First-principles data

Formula  Case  Theory  Remark  Result
amorphous InGaZnO4  O atom (neighbours Ga at 1.86 Å (which has 4 O), Zn at 1.99 Å (4 O), In at 2.14 Å (6 O); 2.71 Å from the defect) at an O vacancy (charge 0; the missing O was bonded to 3 In and 1 Zn; nearest metals In at 1.5 Å, In at 2.0 Å, In at 2.4 Å, Zn at 2.5 Å and Zn at 3.1 Å)  r2SCAN with half a core hole  such values missed their lab check; a learned potential made the glass  O K-edge XAS onset shift vs. the same atom in the defect-free structure -0.15 eV; shift of the intensity-weighted mean energy of the O K-edge absorption vs. the same atom with the defect absent -0.21 eV
an O vacancy near the interface of HfO2/SiO2 on Si(110)  1.9 Å into the amorphous SiO2 from interface 1, the upper (110) face of Si against SiO2, total charge 0, reaction: Si-Si + H2 → Si-H + H-Si  RPBE  one path at one site in one model; not checked against measurements  forward reaction barrier 1.86 eV; activation energy for the reverse reaction, E_a,r 2.28 eV; reaction energy -0.41 eV